- PbGeBr2Cl2 in P21/m: r2SCAN+rVV10 lowest optical phonon frequency 27 cm^-1, top of the phonon spectrum at Γ with the LO–TO correction applied 268 cm^-1, total bandwidth of hyperbolic dispersion 178 cm^-1, wavenumber of the lowest infrared-active vibration 37 cm^-1
- MgTlSb in Pnma, orthorhombic: r2SCAN+rVV10 lowest optical phonon frequency 28 cm^-1, top of the phonon spectrum at Γ with the LO–TO correction applied 243 cm^-1